DFT results

We ran r2SCAN on Rh5Ni (space group P4/mmm, No. 123) and found that its mean atomic volume is 13.2 Å3/atom.
When NiCoS2 (space group R-3m) is calculated with AM05, the total magnetic moment per atom is 0.16 μB per atom.
We ran r2SCAN on Cu2ZnCdV2O8 (space group C2/m, No. 12) (biaxially strained by +1.5% in the (001) plane) and found that its mean atomic volume is 11.9 Å3/atom.
When YZn3P3 (space group P63/mmc) is calculated with HSE06, the theoretical smallest direct gap is 2.020 eV.